formula, system, functional, remark, n-type SBH difference between polarization states (away from minus toward the electrode) [eV]
"capacitor at V = 0 (film: wurtzite AlN (0001), both electrodes: NbN (111) with Nb termination)", "t_FE = 8 cation layers, NbN (rock salt) strained to the FE, abrupt interfaces, single domain", TASK on r2SCAN+rVV10 geometries, the same calculation in r2SCAN+rVV10 missed its lab check; an electrode reconstructed; includes any change in the interface's bonding, 0.53